First-principles data

Crystal, Symmetry, System, Method, Calculated band gap [eV], experiment
germanium(II) iodide (GeI2), -, free-standing 2D crystal, DFT (PBEsol), 2.02, -
trigonal BeCdSSe, P3m1, -, GW (G₀W₀@PBE), 1.95, -
tetragonal Cd2CuMn, P4/mmm, "(001)-plane biaxial strain: +2.4%, cell clamped out of plane", DFT (PBE), 0.00, -
orthorhombic AgLiP2Y, Pmmm, +2% [010] uniaxial strain, DFT (PBE), 0.00, -
ScPb2SbO6, P4/mmm, P4/mmm order with 33% unlike pairs, r2SCANh, 2.60, -
tetragonal O6SnSrTi2, P4/mmm, -, WC, 1.55, -
monoclinic Ge4SSe2Te, Pm, under biaxial strain of +1% in the (001) plane, rev-vdW-DF2, 0.72, -
rhombohedral CdO2Zn, R3m, under biaxial strain of +1% in the (0001) plane, r2SCAN+rVV10, 0.30, -
rhombohedral Co3In2Te2, R-3m, ferromagnetic configuration, DFT (PBE), 0.00, -
monoclinic S3SeW2, Cm, pressure: 4 GPa, PBE0@PBE, 1.72, -
tetragonal MgO6Sn5, P4mm, -, DFT (LDA), 0.66, -
rhombohedral Al2BaHfO6, R32, -, HSE06@PBE, 5.06, -
orthorhombic AsGaIn2P2, Imm2, -, WC, 0.46, -
chalcopyrite AgInSe2, I-42d, at 3 GPa, DFT (PBE), 0.00, "AgInSe2 (chalcopyrite, I-42d) at ambient pressure: band gap 1.24 eV (300 K)"
MoSe4W, -, "free-standing 2D crystal, in-plane uniaxial ε = +3.6%, ⊥ shortest lattice translation", LAK, 1.59, -
trigonal Hf2O9Pb3Zr, P-3m1, -, RPBE, 2.46, -